First-principles data

r²SCAN run on MnPdGa in P63/mmc, (11-20) surface finished: γ_surf = 1.48 J m⁻²
r2SCAN+U run on FeTiB2O6 in P2/c, #13 finished: magnetization M = 0.00 μ_B/atom
HSE run on Y3Gd2CaKO5Br2Cl4 in Cm, #8 finished: magnetization M = 0.00 μ_B/atom
r2SCAN+U run on Fe6BaAs4O20 in Pm, #6 finished: calculated minimum direct energy gap = 2.49 eV